Computed values

According to r2SCAN, BaNbO3 [P23] (remark: the magnetic order is undecided) has a magnetization M of 0.03 Bohr magnetons per atom.
According to r2SCAN+rVV10, ScSe₅ [Cmcm] has a magnetization M of 0.00 Bohr magnetons per atom.